Computed values

Calculations on Cu2ZnSnSSe3 in P1, no. 1 (-1.5% strain along the [001] axis, no transverse cell relaxation) with r2SCAN yield an energy relative to the unstrained cell of 1.848 meV/atom and a uniaxial stress, positive in tension of -1.699 GPa.
Calculations on SrZn2Sb2 in P-3m1, no. 164 (uniaxial [1-100] strain of -1.2%) with PET-MAD-S 1.6 (machine-learned potential) yield an energy relative to the unstrained cell of 0.925 meV/atom and a uniaxial stress, positive in tension of -0.888 GPa.
Calculations on Mn2FeCoC4 in I-4 (-3.6% uniaxial strain along [001], other dimensions held) with MACE-MPA-0 (machine-learned potential) yield an energy relative to the unstrained cell of 8.310 meV/atom and a uniaxial stress, positive in tension of -8.004 GPa.
Calculations on Pd7Cd in Fm-3m, no. 225 (+2.4% biaxial strain parallel to (110)) with GFN1-xTB (tight binding) yield an energy relative to the unstrained cell of 6.712 meV/atom and a mean in-plane stress, positive in tension of 3.115 GPa.
With rMS-RPBEl, we obtain for PbSnO3 in I4/mcm, no. 140 (-1.5% biaxial strain parallel to (001)) an energy relative to the unstrained cell of 5.544 meV/atom and a mean in-plane stress, positive in tension of -3.900 GPa.
With PET-MAD-S 1.6 (machine-learned potential), we obtain for Ti3Sn in Cmcm, no. 63 (biaxially strained by -4.5% in the (001) plane, cell otherwise fixed) an energy relative to the unstrained cell of 63.65 meV/atom and a mean in-plane stress, positive in tension of -14.01 GPa.
Calculations on Zr5WZn2 in I4/mmm (-2% biaxial strain in the (110) plane) with CHGNet 0.3.0 (machine-learned potential) yield an energy relative to the unstrained cell of 3.109 meV/atom and a mean in-plane stress, positive in tension of -1.115 GPa.
Calculations on PoSe3 in Im-3m, no. 229 (+2.25% biaxial strain parallel to (001)) with PBEsol (remark: doubtful) yield an energy relative to the unstrained cell of 10.69 meV/atom.
Calculations on wurtzite ZnPo (+3% biaxial strain parallel to (0001)) with r2SCAN yield an energy relative to the unstrained cell of 14.63 meV/atom and a mean in-plane stress, positive in tension of 2.317 GPa.
Calculations on ZnGa2O4 spinel (uniaxial [001] strain of +1.6%) with PBEsol yield an energy relative to the unstrained cell of 0.995 meV/atom and a uniaxial stress, positive in tension of 2.303 GPa.
With MACE-MPA-0 (machine-learned potential), we obtain for SrLaRu2Ge2 in P4mm (+2.25% shear strain between [100] and [001]) an energy relative to the unstrained cell of 0.962 meV/atom and a shear stress of 0.596 GPa.
With PET-MAD-S 1.6 (machine-learned potential), we obtain for BeTe in F-43m, no. 216 (uniaxial [110] strain of -2.4%) an energy relative to the unstrained cell of 4.097 meV/atom and a uniaxial stress, positive in tension of -2.488 GPa.
With r2SCAN, we obtain for CaCdNb4O12 in C2/m (-1.5% uniaxial strain along [010], other dimensions held) an energy relative to the unstrained cell of 2.878 meV/atom and a uniaxial stress, positive in tension of -4.283 GPa.
With PBEsol, we obtain for InAlPSb in P21/m, no. 11 (-2% biaxial strain parallel to (001)) (remark: doubtful) an energy relative to the unstrained cell of 6.583 meV/atom.
Calculations on CoAg2Cu2 in I4/mmm, no. 139 (biaxially strained by +2% in the (001) plane, cell otherwise fixed) with PET-OMat-S (machine-learned potential) yield an energy relative to the unstrained cell of 8.353 meV/atom and a mean in-plane stress, positive in tension of 4.497 GPa.
With r2SCAN, we obtain for N-Nb2O5 in C2/m, no. 12 (-1% biaxial strain parallel to (001)) an energy relative to the unstrained cell of 3.582 meV/atom and a mean in-plane stress, positive in tension of -4.074 GPa.
Calculations on In4GaN5 in I4/m, no. 87 (uniaxial [100] strain of +0.8%) with PBEsol yield an energy relative to the unstrained cell of 0.509 meV/atom and a uniaxial stress, positive in tension of 1.785 GPa.
With r2SCAN, we obtain for cubic Hf3N4 in I-43d, no. 220 (+1.5% biaxial strain parallel to (110)) an energy relative to the unstrained cell of 5.505 meV/atom and a mean in-plane stress, positive in tension of 5.144 GPa.
Calculations on Y2C3N6 in R-3c (+3.6% biaxial strain in the (0001) plane) with r2SCAN yield an energy relative to the unstrained cell of 11.56 meV/atom and a mean in-plane stress, positive in tension of 3.296 GPa.
With PBEsol+D3(BJ), we obtain for orthorhombic HgO (uniaxial [100] strain of +1.5%) (remark: doubtful: it relaxed to a cell whose proportions differ from the given one's by over 8%) an energy relative to the unstrained cell of 0.600 meV/atom and a uniaxial stress, positive in tension of 0.853 GPa.
With MACE-MPA-0 (machine-learned potential), we obtain for TiNi5Cu2 in I4/mmm, no. 139 (-0.8% biaxial strain parallel to (001)) an energy relative to the unstrained cell of 0.869 meV/atom and a mean in-plane stress, positive in tension of -1.534 GPa.
Calculations on Hg7O3Cl2 in Pbcm, no. 57 (+2% biaxial strain parallel to (001)) with PBEsol yield an energy relative to the unstrained cell of 3.582 meV/atom and a mean in-plane stress, positive in tension of 1.330 GPa.
With PET-OMat-S (machine-learned potential), we obtain for M-type LuTaO4 (+1% biaxial strain parallel to (100)) an energy relative to the unstrained cell of 2.387 meV/atom and a mean in-plane stress, positive in tension of 3.075 GPa.
With r²SCAN+D3(BJ), we obtain for C2H6N10S2 in P-1, no. 2 (-1% biaxial strain parallel to (001)) an energy relative to the unstrained cell of 0.332 meV/atom and a mean in-plane stress, positive in tension of -0.517 GPa.
Calculations on NbTiMoS6 in P3m1 (-1% biaxial strain in the (0001) plane) with rVV10 yield an energy relative to the unstrained cell of 2.777 meV/atom and a mean in-plane stress, positive in tension of -2.314 GPa.
With r2SCAN, we obtain for chalcopyrite CdGeAs2 (+1.5% biaxial strain parallel to (110)) an energy relative to the unstrained cell of 3.911 meV/atom and a mean in-plane stress, positive in tension of 1.678 GPa.
With r2SCAN, we obtain for Hf2Ge in I4/mcm, no. 140 (+1.5% strain along the [001] axis, no transverse cell relaxation) an energy relative to the unstrained cell of 3.539 meV/atom and a uniaxial stress, positive in tension of 3.882 GPa.
Calculations on In2Au4BiSb in Amm2 (+1.6% uniaxial strain along [010], other dimensions held) with PBEsol (remark: doubtful) yield an energy relative to the unstrained cell of 1.856 meV/atom.
Calculations on Fe4Si3Ge3 in C222 (-1.5% uniaxial strain along [001]) with PBEsol yield an energy relative to the unstrained cell of 2.226 meV/atom and a uniaxial stress, positive in tension of -3.746 GPa.
With PBEsol, we obtain for Cd3CaO4 in Cmmm, no. 65 (+1% biaxial strain parallel to (001)) an energy relative to the unstrained cell of 1.582 meV/atom and a mean in-plane stress, positive in tension of 2.092 GPa.
Calculations on cubic Laves phase YCo2 in Fd-3m, no. 227 (-1.6% biaxial strain parallel to (111)) with MACE-MPA-0 (machine-learned potential) yield an energy relative to the unstrained cell of 3.845 meV/atom and a mean in-plane stress, positive in tension of -2.550 GPa.
With Stillinger-Weber (force field), we obtain for CdZn4S2Se3 in Imm2, no. 44 (-3% biaxial strain parallel to (100)) an energy relative to the unstrained cell of 16.20 meV/atom and a mean in-plane stress, positive in tension of -3.950 GPa.